Computed values

Ba2EuTaO6 in #148 by r2SCAN → bulk modulus K 139 GPa
LaNiIn intermetallic in #189 by r2SCAN → bulk modulus K 77 GPa
RbKS (rubidium potassium sulfide) in #62 by r2SCAN+rVV10 → bulk modulus K 22 GPa
AuF$_3$ (gold fluoride) in #178 by r2SCAN+rVV10 → bulk modulus K 32 GPa
Zr4Ni3Pd in Pmm2 by r2SCAN → bulk modulus K 147 GPa
Pt$_4$GaAl$_3$ intermetallic in #146 by r2SCAN → bulk modulus K 203 GPa
CaCu$_2$Ga$_2$ intermetallic in #139 by r2SCAN → bulk modulus K 78 GPa
Zr$_5$AgSn$_3$ intermetallic in #193 by r2SCAN → bulk modulus K 115 GPa
PtAuGa$_2$ intermetallic in #12 by r2SCAN → bulk modulus K 122 GPa
HfZr$_2$Pt$_4$Sb$_4$ (hafnium zirconium platinum antimonide) in #121 by r2SCAN → bulk modulus K 125 GPa
Y$_2$MnPt$_3$Si$_4$ (yttrium manganese platinum silicide) in #115 by r2SCAN → bulk modulus K 147 GPa
Sc$_3$Ni$_8$Sn intermetallic in #160 by r2SCAN → bulk modulus K 159 GPa
W$_2$Bi$_3$SbO$_{12}$ in #1 by r2SCAN → bulk modulus K 55 GPa
Ag$_4$HfTe$_4$ (silver hafnium telluride) in #121 by r2SCAN+rVV10 → bulk modulus K 43 GPa
Ti$_2$TaSn intermetallic in #63 by r2SCAN → bulk modulus K 144 GPa
Hf$_6$RuAl$_2$ intermetallic in #189 by r2SCAN → bulk modulus K 125 GPa